Simulation summary

r2SCAN predicts that Ti2TaAu3C2 (titanium tantalum gold carbide) [No. 166] has a modulus of elasticity in shear of 79 GPa and a tensile modulus of 207 GPa.
r2SCAN+rVV10 gives Ba4N2Cl [No. 166] a modulus of elasticity in shear of 6 GPa and a tensile modulus of 18 GPa.
r2SCAN predicts that CsMn2NbWSi8O24 [P2] has a modulus of elasticity in shear of 28 GPa and a tensile modulus of 70 GPa.
PBEsol gives PdPt3Bi4 intermetallic [No. 164] a modulus of elasticity in shear of 31 GPa and a tensile modulus of 86 GPa.
r2SCAN predicts that WPt8Cu intermetallic [No. 139] has a modulus of elasticity in shear of 83 GPa and a tensile modulus of 225 GPa.
r2SCAN+U predicts that V9SiO25 [No. 2] has a modulus of elasticity in shear of 35 GPa and a tensile modulus of 89 GPa.
r2SCAN predicts that Ag4Ru4O13 (silver ruthenium oxide) [No. 13] has a modulus of elasticity in shear of 68 GPa and a tensile modulus of 176 GPa.
r2SCAN predicts that Y4GaTe3 [P4122] has a modulus of elasticity in shear of 36 GPa and a tensile modulus of 90 GPa.